According to RPBE ΔSCF on r²SCAN+rVV10 geometries, a surface Ru atom (bonded to H, 6 Al and 4 Ru; level with the adsorbate-free surface's top heavy atom; one of 2 alike) beside reacted HI (split into I (on Ru) and H (on Ru)) on clean (110)-oriented RuAl surface (adsorbate coverage of 1.00 per nm²) (remark: its lab check passed, but had no case like this; other products may be lower) has a ruthenium 3d5/2 core-electron binding energy shift (ΔCEBE) from the same level in the substrate of -0.06 eV.